Calculated properties

| Crystal | Space group | System | Method | Remark | Result |
|---|---|---|---|---|---|
| rhombohedral LAO | R-3c | complex of a nitrogen dopant on an oxygen site and a silicon dopant on an aluminum site | PBE0 | - | transition level above valence band (+4/+1) 1.64 eV; transition level above valence band (+1/0) 2.11 eV |
| Ga4GeSb2Te | I-42m | F on Te's site | HSE06 hybrid DFT | - | transition level above valence band (+1/-1) 0.61 eV; transition level below conduction band (+1/-1) 0.30 eV |
| zinc-blende GeSi | F-43m | Au on Si's site | DD-RSH-CAM | - | transition level above valence band (+1/0) 0.34 eV; transition level below conduction band (+1/0) 0.67 eV; transition level above valence band (0/-1) 0.61 eV; transition level below conduction band (0/-1) 0.40 eV |
| Ba3AlF9 | Pnma | titanium dopant on an aluminum site | r2SCAN with HSE06 band edges | - | transition level above valence band (+1/0) 4.94 eV; transition level below conduction band (+1/0) 4.01 eV; transition level above valence band (0/-1) 6.93 eV; transition level below conduction band (0/-1) 2.02 eV; transition level above valence band (-1/-2) 8.01 eV; transition level below conduction band (-1/-2) 0.94 eV |
| amorphous InGaZnO4 | - | substitutional Se impurity at the In site, averaged over sites | HSE06 hybrid DFT | this method failed its lab check; a learned potential made the glass | transition level above valence band (+3/+2) 1.52 eV; transition level below conduction band (+3/+2) 1.17 eV; transition level above valence band (+3/+1) 1.00 eV |
| silver tantalate | R-3c | vanadium dopant on a tantalum site | DD-RSH-CAM | - | transition level above valence band (0/-1) 1.36 eV; transition level below conduction band (0/-1) 2.88 eV; transition level below conduction band (-2/-3) 0.10 eV |
| Ca6HfO8 | Fm-3m | niobium dopant on a hafnium site | r2SCAN with HSE06 band edges | - | transition level above valence band (+1/0) 4.56 eV; transition level below conduction band (+1/0) 1.29 eV; transition level above valence band (0/-1) 5.08 eV; transition level below conduction band (0/-1) 0.76 eV; transition level above valence band (-1/-2) 5.48 eV; transition level below conduction band (-1/-2) 0.36 eV |
| α-Al2O3 | R-3c | Cl on O's site next to La on Al's site | HSE06 hybrid DFT | - | transition level above valence band (+2/+1) 0.58 eV; transition level below conduction band (+2/+1) 7.53 eV |